{"compound": "GaAlN₂ (gallium aluminum nitride)", "space_group": "#8", "system": "(010) facet, 7.9 Å slab", "method": "DFT (PBEsol)", "E_vac − E_CBM [eV]": 3.6}
{"compound": "Cs₄RbCuSb₂ (cesium rubidium copper antimonide)", "space_group": "#166", "system": "(101̄0) facet, 9.1 Å slab", "method": "r2SCAN meta-GGA", "E_vac − E_CBM [eV]": 1.4}
{"compound": "Ba₂HgAsSb", "space_group": "#11", "system": "(010) facet, 9.4 Å slab", "method": "HLE16", "E_vac − E_CBM [eV]": 3.1}
{"compound": "MgHg2Te3", "space_group": "Cmc21", "system": "(100) surface, 20.6 Å film", "method": "HISS", "E_vac − E_CBM [eV]": 4.2}
{"compound": "Ga₄Se₃Te₃", "space_group": "#8", "system": "(010) facet, 4.0 Å slab", "method": "HSE06 hybrid DFT", "E_vac − E_CBM [eV]": 3.6}
{"compound": "W₂S₃Te", "system": "vanadium substitutional on W (next to 5 S and 1 Te) in a sheet, 1-in-12 replacement", "method": "r2SCAN+D3(BJ)", "remark": "doubtful", "E_vac − E_CBM [eV]": 5.7}
{"compound": "CsCaBr3", "space_group": "Cmcm", "system": "(100) surface, 4.3 Å film", "method": "r2SCAN meta-GGA", "E_vac − E_CBM [eV]": 2.2}
{"compound": "Ag₂GaBS₄", "space_group": "#82", "system": "(100) facet, 5.5 Å slab", "method": "HISS", "E_vac − E_CBM [eV]": 3.2}
{"compound": "rhombohedral barium bismuthate", "system": "(101̄0) facet, 7.1 Å slab", "method": "r2SCAN meta-GGA", "E_vac − E_CBM [eV]": 3.9}
{"compound": "Ga₅P₂As₂Sb", "space_group": "#5", "system": "(100) facet, 13.4 Å slab", "method": "HSE06 hybrid DFT", "E_vac − E_CBM [eV]": 3.5}
{"compound": "SrTiNiAs₂ (strontium titanium nickel arsenide)", "space_group": "#119", "system": "(100) facet, 3.9 Å slab", "method": "HSEsol", "E_vac − E_CBM [eV]": 3.0}
{"compound": "K₂MgSnTe₄ (potassium magnesium tin telluride)", "space_group": "#121", "system": "(100) facet, 8.6 Å slab", "method": "r2SCAN meta-GGA", "E_vac − E_CBM [eV]": 4.0}
{"compound": "TeAsCl", "space_group": "#186", "system": "two-dimensional crystal, 1L", "method": "DFT-LDA", "remark": "doubtful", "E_vac − E_CBM [eV]": 5.6}
{"compound": "Al₅P₄Sb", "space_group": "#82", "system": "(100) facet, 17.7 Å slab", "method": "r2SCAN meta-GGA", "E_vac − E_CBM [eV]": 4.3}
{"compound": "AuGaS₂ (gold gallium sulfide)", "space_group": "#9", "system": "(010) facet, 4.2 Å slab", "method": "EV93", "E_vac − E_CBM [eV]": 3.2}
{"compound": "In₃P₂As", "space_group": "#186", "system": "(101̄0) facet, 7.3 Å slab", "method": "HSEsol", "E_vac − E_CBM [eV]": 3.8}
{"compound": "LiBa₂AgP₂ (lithium barium silver phosphide)", "space_group": "#187", "system": "(112̄0) facet, 4.4 Å slab", "method": "WC", "E_vac − E_CBM [eV]": 1.9}
{"compound": "MgTl₂Cl₄ (magnesium thallium chloride)", "space_group": "#12", "system": "(110) facet, 10.8 Å slab", "method": "HISS", "E_vac − E_CBM [eV]": 2.2}
{"compound": "IrAsTe", "space_group": "#198", "system": "(001) facet, 6.2 Å slab", "method": "mBEEF", "E_vac − E_CBM [eV]": 4.7}
{"compound": "ScInAlN3", "space_group": "C2/c", "system": "(010) surface, 9.3 Å film", "method": "r2SCAN meta-GGA", "E_vac − E_CBM [eV]": 4.8}
{"compound": "MgCd₂SSe₂", "space_group": "#36", "system": "(100) facet, 6.3 Å slab", "method": "HSE06 hybrid DFT", "E_vac − E_CBM [eV]": 3.6}
{"compound": "InAl2As2Sb", "space_group": "I-4m2", "system": "(100) surface, 4.2 Å film", "method": "DFT (PBEsol)", "E_vac − E_CBM [eV]": 3.7}
{"compound": "LaTeO₄F", "space_group": "#12", "system": "(110) facet, 11.8 Å slab", "method": "SG4", "E_vac − E_CBM [eV]": 5.2}
{"compound": "HgS (mercuric sulfide)", "space_group": "#136", "system": "(110) facet, 12.7 Å slab", "method": "r2SCAN+D3(BJ)", "E_vac − E_CBM [eV]": 5.1}